Calculated properties

We ran DFT (r2SCAN) on Al at the fcc Cu Σ7(111) twist grain boundary (one solute atom per 1.16 nm²) (remark: not checked against measurements) and found that its free surface segregation energy E_seg (bulk Cu substitutional reference, most stable site on either fracture surface, exothermic negative) is -0.19 eV.